First-principles data

We ran LDA on SnPb [P4/mmm, tetragonal] and found that its bulk modulus is 57 GPa.